DFT results

When KWO3 [Pn-3] is calculated with DFT (r2SCAN), the ΔE_f is -2.26 eV/atom.

When Ca3MoO6 [R-3] is calculated with r2SCAN+U, the theoretical E_g (direct) is 3.04 eV.

We ran r2SCAN+U on Ba2Bi2O5 [Pbam] (remark: with spin-orbit coupling) and found that its formation energy with respect to competing phases is 41 meV per atom.

When Li2LaPt3 [P6/mmm] is calculated with DFT (r2SCAN), the incompressibility is 116 GPa.

When gallium dissolved at low concentration in scandium monogermanide [P-62m] is calculated with DFT (r2SCAN), the Ga solution energy E_sol is 0.80 eV, the enthalpy of solution of Ga at saturation is 1.04 eV, the V(cell with one Ga solute) − V(pristine cell) is 1.0 Å^3 and the change in heat of solution ΔH_sol on going from the elemental reference to saturation is 0.24 eV.

We ran hybrid DFT (HSE06) on AlVSiO5 [Pnma] and found that its theoretical band gap E_g is 3.26 eV.

When CaCu2TiO4 [P2/c] is calculated with a learned potential, on a structure that the potential relaxed and DFT didn't, the volume of the MLFF-optimized structure without DFT optimization is 12.99 A^3/atom, the MLIP formation energy (MLIP-relaxed structure, no DFT relaxation) is -2.302 eV/atom and the energy relative to competing phases from a machine-learning potential, on a geometry optimized with the potential but not with DFT is 62 meV per atom.

We ran DFT (r2SCAN) on MnZn15Ge16SbAs24P7 [P1] and found that its ΔE_f is -0.22 eV/atom.

We ran DFT (r2SCAN) on the (1 1 2) surface of ThNiAuGaAl [P4/nmm] (remark: on (112), nearest to Ni and Th) and found that its r2SCAN E_act for NH3_ads dissociation is 0.87 eV, its E_TS(NH3 dissociation, r²SCAN) is -0.27 eV and its final-state energy for NH3 dissociation onto adjacent sites (r2SCAN) is -0.99 eV.

When In2SeS2 [P-3m1] is calculated with r2SCAN+rVV10, the ΔE_f is -0.71 eV/atom.

When Y16MnGa15O48 [Pm] is calculated with r2SCANh, the volume per atom is 12.2 A^3/atom.

We ran DFT (r2SCAN) on norbergite-type Al3BO6 and found that its volume per atom is 8.3 A^3/atom.

We ran r2SCAN+rVV10 on Rb10K9In(N3)20 [P1] and found that its hole self-trapping energy is 1.21 eV and its depth of the in-gap state of the self-trapped hole is 2.45 eV.

We ran DFT (r2SCAN) on CaW4Ru45Os6 [P-6m2] and found that its incompressibility is 327 GPa.

We ran DFT (r2SCAN) on La2Pd6Cu [Fm-3m] and found that its incompressibility is 119 GPa.

When a neutral O vacancy in Sr14Ni7O27 [P3] is calculated with DFT (r2SCAN), the total magnetic moment change ΔM upon vacancy formation is 0.00 μ_B.